First-principles data

* trigonal ordered In$_{0.5}$Al$_{0.5}$S$_{0.25}$Te$_{0.75}$ (space group P3m1), (0001) in-plane biaxial strain of +2%, no out-of-plane cell relaxation: HSE06+D3 computed direct band gap 1.024 eV, hole effective mass (harmonic mean over directions) 0.399 m_e, strain energy per atom 6.506 meV per atom, average in-plane normal stress (+ tensile, − compressive) 1.585 GPa
* orthorhombic Ag$_{2}$BiSbSe$_{4}$ (space group Cmme): r2SCAN meta-GGA volume 24.4 A^3/atom
* triclinic C$_{6}$H$_{16}$Cu$_{2}$N$_{2}$O$_{12}$ (space group P$\bar{1}$): HSE06+D3(BJ) lowest optical phonon frequency at Γ (imaginary shown as negative) 56.11 cm^-1
* AlB$_{3}$N$_{2}$P$_{2}$, free-standing 2D crystal: DFT-LDA (remark: doubtful) E$_{vac}$ − E$_{CBM}$ 3.93 eV
* rhombohedral ordered InTe$_{0.5}$Se$_{0.25}$S$_{0.25}$ (space group R3m), (0001) in-plane biaxial strain of +1.5%: r2SCAN+D3(BJ) strain energy per atom 3.088 meV per atom, average in-plane normal stress (+ tensile, − compressive) 1.016 GPa
* Cu3VSe2Te2 (space group R3m): SCAN+rVV10 (remark: doubtful: it includes the strain energy of another functional's geometry) E$_{form}$ -0.37 eV/atom
* tetragonal Ti$_{2}$RuNiSb$_{2}$ (space group I$\bar{4}$2d): MACE-MPA-0 (machine-learned potential) E$_{form}$ -0.60 eV/atom
* V2MoTiN4 (space group P-6m2), on the lattice of V2MoCrN4: MACE-MPA-0 (machine-learned potential) elastic modulus C$_{44}$ 175.4 GPa, Poisson's ratio ν$_{H}$ in the Hill approximation 0.312, longitudinal wave speed c$_{L}$ in a polycrystal 9.837 km s⁻¹, transverse sound velocity v$_{t}$ of the polycrystalline aggregate 5.139 km s⁻¹, Debye temperature (elastic) 820.9 K
* Hf6CoS2 (space group P-62m): OFR2 volume 17.2 A^3/atom
* orthorhombic Pb$_{3}$SnS$_{4}$ (space group Cmmm), at 1.5 GPa: r2SCAN meta-GGA distance from S to its farthest first-shell neighbor 2.979 angstrom, relative change in volume ΔV/V$_{0}$ -2.440 %
* rhombohedral Mo$_{3}$Ru$_{3}$Ga$_{2}$ (space group R3m), (0001) in-plane biaxial strain of +1%: GGA-PBEsol volume 14.4 A^3/atom
* SnHg2STe2 (space group P-3m1): DFT-LDA computed VBM–CBM gap 0.00 eV
* CoFePdNi (space group P2/m): optB88-vdW density of states within about 0.2 eV of the Fermi energy 0.861 states/eV per atom, Fermi velocity averaged over the Fermi surface 3.068 10⁵ m/s, spin polarization near E$_{F}$ -67.96 %, highest spin magnetic moment among all atomic sites 2.753 μ_B
* tetragonal RuPdSi (space group P4/nmm): DFT-LDA computed VBM–CBM gap 0.00 eV
* tetragonal MnN (manganese mononitride) (space group I4/mmm), (100) in-plane biaxial strain of -1%: mBEEF density of states within about 0.4 eV of the Fermi energy 0.302 states/eV per atom, highest spin magnetic moment among all atomic sites 3.411 μ_B; vs observed: unstrained MnN (θ, tetragonally distorted rocksalt, I4/mmm): ordered moment 3.3 μB (for Mn, 298 K, neutron powder diffraction)
* orthorhombic Ga$_{3}$AlPBi$_{3}$ (space group Pmm2): PET-MAD-S 1.6 (machine-learned potential) volume 28.8 A^3/atom
* CdZnS2 (space group P3m1), -2% biaxial strain in the (0001) plane: PET-OMAD-S+D3(BJ) (machine-learned potential) strain energy per atom 6.187 meV per atom, average in-plane normal stress (+ tensile, − compressive) -2.402 GPa
* monoclinic ScLaSe$_{3}$ (space group P2$_{1}$/m): r2SCAN meta-GGA (remark: doubtful) mean clamped-ion dielectric constant 7.731, directionally averaged long-wavelength refractive index 2.780
* monoclinic ordered Mg$_{0.5}$Cd$_{0.5}$Cl (space group C2/m): rVV10 shortest Cd–X distance (X any atom) 3.605 angstrom
* tetragonal Sc$_{3}$Ag$_{2}$Hg (space group P4/mmm): GGA-PBEsol lowest optical phonon frequency at Γ (imaginary shown as negative) 64.54 cm^-1
* tetragonal Pd$_{5}$PbAs (space group P4/mmm): TM (remark: doubtful: it includes the strain energy of another functional's geometry) E$_{form}$ -0.37 eV/atom
* hexagonal HfNi$_{6}$Ge$_{6}$ (space group P6/mmm), (0001) in-plane biaxial strain of -0.75%: HSE06 hybrid DFT density of states within about 0.4 eV of the Fermi energy 0.390 states/eV per atom, strain energy per atom 1.573 meV per atom, average in-plane normal stress (+ tensile, − compressive) -2.394 GPa
* monoclinic Mn$_{2}$Fe$_{2}$Co$_{3}$ (space group Cm): r2SCAN meta-GGA total magnetic moment per atom 2.59 μB/atom
* orthorhombic CoPt$_{2}$Cu$_{3}$ (space group Pmmm), (001) in-plane biaxial strain of +1.5%, no out-of-plane cell relaxation: PBEsol+DMFT computed VBM–CBM gap 0.00 eV